{"compound": "PdNiGe", "space_group": "P4/nmm", "system": "(100) surface, 7.2 Å film", "method": "r²SCAN", "remark": "doubtful: it includes the strain energy of another functional's geometry", "surface energy [J m-2]": 1.66}
{"compound": "GeSiC", "space_group": "C2/m", "system": "(010) surface, 5.1 Å film", "method": "SevenNet-0 (machine-learned potential)", "surface energy [J m-2]": 0.55}
{"compound": "chalcopyrite CuAlS2", "space_group": "I-42d", "system": "(110) surface, 3.8 Å film", "method": "PBE+D3", "remark": "doubtful: it includes the strain energy of another functional's geometry", "surface energy [J m-2]": 0.65}
{"compound": "anatase hafnium oxide", "space_group": "#141", "system": "(100) slab, 4.0 Å thick layer", "method": "r²SCAN", "surface energy [J m-2]": 1.09}
{"compound": "FeLiSSe", "space_group": "#156", "system": "(11-20) slab, 8.8 Å thick layer", "method": "GGA-PBEsol", "remark": "doubtful: it includes the strain energy of another functional's geometry", "surface energy [J m-2]": 0.02}
{"compound": "gallium-I", "system": "(010) slab, 15.5 Å thick layer", "method": "MS2", "remark": "doubtful: it includes the strain energy of another functional's geometry", "surface energy [J m-2]": 1.11, "experiment": "Ga (Cmce): mean surface energy 0.767 J/m² (283 to 293 K)"}
{"compound": "InLaPt", "space_group": "#189", "system": "(10-10) slab, 6.6 Å thick layer", "method": "MACE-MPA-0 (machine-learned potential)", "surface energy [J m-2]": 0.98}
{"compound": "HfNTi", "space_group": "#31", "system": "(100) slab, 4.7 Å thick layer", "method": "GGA-PBEsol", "surface energy [J m-2]": 2.65}
{"compound": "WAl5", "space_group": "P6322", "system": "(10-10) surface, 12.6 Å film", "method": "r²SCAN", "remark": "doubtful: it includes the strain energy of another functional's geometry", "surface energy [J m-2]": 2.22}
{"compound": "Ta2CN", "space_group": "Imm2", "system": "(100) surface, 6.0 Å film", "method": "r²SCAN+SOC", "remark": "doubtful: it includes the strain energy of another functional's geometry", "surface energy [J m-2]": 3.05}
{"compound": "CaMn5S6", "space_group": "#12", "system": "(100) slab, 16.6 Å thick layer", "method": "GGA-PBE", "remark": "not the ground state", "surface energy [J m-2]": 0.77}
{"compound": "Ag2CuSn", "space_group": "Pmn21", "system": "(100) surface, 7.1 Å film", "method": "PET-OMat-S (machine-learned potential)", "surface energy [J m-2]": 0.64}
{"compound": "SnGeSeTe", "space_group": "R3m", "system": "(11-20) surface, 6.3 Å film", "method": "optB88-vdW", "remark": "doubtful: it includes the strain energy of another functional's geometry", "surface energy [J m-2]": 0.50}
{"compound": "LuNaO2", "space_group": "#141", "system": "(001) slab, 10.1 Å thick layer", "method": "GGA-PBE", "surface energy [J m-2]": 0.81}
{"compound": "NiPdSi2", "space_group": "#31", "system": "(100) slab, 5.1 Å thick layer", "method": "GGA-PBE", "surface energy [J m-2]": 1.40}
{"compound": "zinc-blende boron phosphide", "space_group": "#216", "system": "(110) slab, 16.1 Å thick layer", "method": "rSCAN", "remark": "doubtful: it includes the strain energy of another functional's geometry", "surface energy [J m-2]": 2.10}